Simulation summary

MgO (magnesium oxide), Ni dopant on a Mg site, most stable geometry for each charge state | HSE06 (remark: the supercell may bias an open shell's anisotropy; not checked against measurements) | lowest (most negative or least positive) strain derivative of the formation energy among defect orientations, (001) biaxial tension, charge state +1, Fermi level at the valence band maximum 6 meV/% | upper bound over defect orientations of the formation energy change per unit tensile biaxial strain in the (001) plane, charge +1, Fermi level at VBM 71 meV/% | strain derivative of the defect formation energy for uniaxial stress along [110] (tensile strain positive), charge state +1, E<sub>F</sub> at the VBM, minimum over defect orientations 3 meV/% | maximum strain derivative of the defect formation energy over orientations, uniaxial tension along [110], charge state +1, Fermi level at the VBM 34 meV/%
monoclinic gallium(III) oxide, Be dopant on a Ga site neighboring a Si dopant on a Ga site, most stable geometry for each charge state | DD-r²SCAN (remark: the supercell may bias an open shell's anisotropy; not checked against measurements) | strain derivative of the defect formation energy, dE_f/dε, for biaxial tension in the (001) plane, q = +1, E<sub>F</sub> at the VBM 214 meV/% | first derivative of the defect formation energy with respect to tensile strain, [100] uniaxial stress, q = +1, Fermi level pinned at the top of the valence band 41 meV/%
o-hafnia (space group Pca2<sub>1</sub>, #29), Sc dopant on a Hf site neighboring an O-site vacancy, most stable geometry for each charge state | HSE06 (remark: the supercell may bias an open shell's anisotropy; not checked against measurements) | slope of the defect formation energy versus biaxial strain in the (001) plane (tensile positive) for charge state 0 45 meV/% | dE_f/dε (uniaxial stress ∥ [100], tensile ε > 0, q = 0) 24 meV/%
α-aluminum oxide, Zn dopant on an Al site neighboring an Al-site vacancy, most stable geometry for each charge state | DD-r²SCAN (remark: the spin is unsure; the supercell may bias an open shell's anisotropy; not checked against measurements) | strain derivative of the defect formation energy, dE_f/dε, for biaxial tension in the (001) plane, q = -1, E<sub>F</sub> at the VBM -325 meV/% | strain derivative of the defect formation energy for uniaxial stress along [100] (tensile strain positive), charge state -1, E<sub>F</sub> at the VBM, minimum over defect orientations -128 meV/% | maximum strain derivative of the defect formation energy over orientations, uniaxial tension along [100], charge state -1, Fermi level at the VBM -105 meV/%
rhombohedral LAO, F dopant on an O site neighboring a Mg dopant on an Al site, most stable geometry for each charge state | DD-r²SCAN (remark: rough, as the host's stress is far from linear; the supercell may bias an open shell's anisotropy; not checked against measurements) | strain derivative of the defect formation energy, dE_f/dε, for biaxial tension in the (001) plane, q = +1, E<sub>F</sub> at the VBM -199 meV/% | strain derivative of the defect formation energy for uniaxial stress along [100] (tensile strain positive), charge state +1, E<sub>F</sub> at the VBM, minimum over defect orientations -50 meV/% | maximum strain derivative of the defect formation energy over orientations, uniaxial tension along [100], charge state +1, Fermi level at the VBM -43 meV/%
bixbyite indium(III) oxide, Mg dopant on an In site neighboring a Zr dopant on an In site, most stable geometry for each charge state | HSE06 (remark: the supercell may bias an open shell's anisotropy; not checked against measurements) | lowest (most negative or least positive) strain derivative of the formation energy among defect orientations, (001) biaxial tension, charge state +1, Fermi level at the valence band maximum 13 meV/% | upper bound over defect orientations of the formation energy change per unit tensile biaxial strain in the (001) plane, charge +1, Fermi level at VBM 86 meV/% | strain derivative of the defect formation energy for uniaxial stress along [110] (tensile strain positive), charge state +1, E<sub>F</sub> at the VBM, minimum over defect orientations -1 meV/% | maximum strain derivative of the defect formation energy over orientations, uniaxial tension along [110], charge state +1, Fermi level at the VBM 36 meV/%
monoclinic zirconium dioxide (space group P2<sub>1</sub>/c, #14), Ca dopant on a Zr site neighboring a Ti dopant on a Zr site, most stable geometry for each charge state | DD-r²SCAN (remark: the pair may not be bound; the supercell may bias an open shell's anisotropy; not checked against measurements) | strain derivative of the defect formation energy, dE_f/dε, for biaxial tension in the (001) plane, q = -3, E<sub>F</sub> at the VBM -197 meV/% | first derivative of the defect formation energy with respect to tensile strain, [100] uniaxial stress, q = -3, Fermi level pinned at the top of the valence band -164 meV/%
tetragonal rutile tin dioxide, Cd dopant on a Sn site, most stable geometry for each charge state | HSE06 (remark: the supercell may bias an open shell's anisotropy; not checked against measurements) | strain derivative of the defect formation energy, dE_f/dε, for biaxial tension in the (001) plane, q = -1, E<sub>F</sub> at the VBM -105 meV/% | first derivative of the defect formation energy with respect to tensile strain, [100] uniaxial stress, q = -1, Fermi level pinned at the top of the valence band -22 meV/%
orthorhombic Si<sub>2</sub>N<sub>2</sub>O (disilicon dinitride oxide) (space group Cmc2<sub>1</sub>, #36), N on the O site neighboring an O-site vacancy, most stable geometry for each charge state | r²SCAN (remark: the supercell may bias an open shell's anisotropy; not checked against measurements) | slope of the defect formation energy versus biaxial strain in the (001) plane (tensile positive) for charge state 0 143 meV/% | dE_f/dε (uniaxial stress ∥ [100], tensile ε > 0, q = 0) 126 meV/%
low quartz (silica), P dopant on a Si site neighboring a Si-site vacancy, most stable geometry for each charge state | DD-r²SCAN (remark: depends on the cell's size; the supercell may bias an open shell's anisotropy; not checked against measurements) | strain derivative of the defect formation energy, dE_f/dε, for biaxial tension in the (001) plane, q = +1, E<sub>F</sub> at the VBM -40 meV/% | strain derivative of the defect formation energy for uniaxial stress along [100] (tensile strain positive), charge state +1, E<sub>F</sub> at the VBM, minimum over defect orientations -105 meV/% | maximum strain derivative of the defect formation energy over orientations, uniaxial tension along [100], charge state +1, Fermi level at the VBM 41 meV/%
tetragonal HfSiO<sub>4</sub> (hafnium silicate) (space group I4<sub>1</sub>/amd, #141), La dopant on a Hf site neighboring a P dopant on a Si site, most stable geometry for each charge state | r²SCAN (remark: the supercell may bias an open shell's anisotropy; not checked against measurements) | strain derivative of the defect formation energy, dE_f/dε, for biaxial tension in the (001) plane, q = +1, E<sub>F</sub> at the VBM -329 meV/% | strain derivative of the defect formation energy for uniaxial stress along [100] (tensile strain positive), charge state +1, E<sub>F</sub> at the VBM, minimum over defect orientations -170 meV/% | maximum strain derivative of the defect formation energy over orientations, uniaxial tension along [100], charge state +1, Fermi level at the VBM -142 meV/%
HfZrO4 (space group Pc), La on Zr's site next to Ta on Hf's site, an ordered alloy, in its lowest form at each charge | DD-r²SCAN (remark: the supercell may bias an open shell's anisotropy; not checked against measurements) | strain derivative of the defect formation energy, dE_f/dε, for biaxial tension in the (001) plane, q = -1, E<sub>F</sub> at the VBM -229 meV/% | first derivative of the defect formation energy with respect to tensile strain, [100] uniaxial stress, q = -1, Fermi level pinned at the top of the valence band -28 meV/%